fluorite-type lanthanum dihydride, (110) slab, 5.9 Å thick film; DFT-LDA (remark: doubtful: it includes the strain energy of another functional's geometry); surface energy γ: 1.05 J m⁻²
ZrTiN [Pmn2_1], neutral missing zirconium atom, supercell of 24 atoms; DFT-LDA; mean outward relaxation of the nearest neighbours around the defect: 0.050 Å; maximum host-atom displacement: 0.112 Å
InGaSe2 [P3m1], Zn substituting for Ga (site 1 of 2), 1 in 8; PBE+D3(BJ) (remark: doubtful); substitution energy E_sub: 0.50 eV
Cd2SeTe [R3m], Sb substituting for Te, under -1.2% of biaxial strain in the (0001) plane ({111} on the underlying cubic axes), 1 in 7; DFT-LDA (remark: doubtful: it includes the strain energy of another functional's geometry); substitution energy E_sub: 1.57 eV
Pb2HfZrS6 [Pmc21]; r2SCAN meta-GGA (remark: doubtful: it includes the strain energy of another functional's geometry); E_form: -1.36 eV atom⁻¹
Fe3Co4 [I4mm]; EAM (force field); single-crystal elastic constant C44: 130.2 GPa; Poisson's ratio (Voigt–Reuss–Hill average): 0.342
ordered Sc0.5In0.5N [Pmmn], (010) slab, 9.1 Å thick film; rev-vdW-DF2 (remark: doubtful: it includes the strain energy of another functional's geometry); surface energy γ: 1.12 J m⁻²
wurtzite AlN [P63mc], (10-10) surface, 10.8 Å film; GGA-PBEsol; E_vac − E_CBM: 3.04 eV [experiment: AlN (P63mc): electron affinity = 1.9 eV]